First-principles data

Crystal, Space group, Functional, Result
C6H6BrFeNO3S2, P21/c, r²SCAN+rVV10, Br 4p orbital occupancy per atom 5.5; occupied Br 4p band center relative to the valence band maximum -1.30 eV
K2LiFeH6, P-3m1, r2SCAN, K 3p orbital occupancy per atom 6.0; occupied K 3p band center relative to the valence band maximum -14.04 eV; Fe 3d orbital occupancy per atom 6.9; occupied Fe 3d band center relative to the valence band maximum -1.54 eV; H 1s orbital occupancy per atom 1.4; occupied H 1s band center relative to the valence band maximum -3.16 eV
Dy5Ga3, I4/mcm, r2SCAN, Dy 5d orbital occupancy per atom 2.0; Dy 5d-band center vs. EF (occupied states) -1.61 eV; Ga 4s orbital occupancy per atom 1.1; Ga 4s-band center vs. EF (occupied states) -6.28 eV; Ga 4p orbital occupancy per atom 2.5; Ga 4p-band center vs. EF (occupied states) -1.69 eV
Y2Sc3Sb2, C2/m, r²SCAN+rVV10, Y 4d orbital occupancy per atom 2.2; Y 4d-band center vs. EF (occupied states) -1.48 eV; Sc 3d orbital occupancy per atom 1.8; Sc 3d-band center vs. EF (occupied states) -1.38 eV; Sb 5s orbital occupancy per atom 1.5; Sb 5s-band center vs. EF (occupied states) -10.10 eV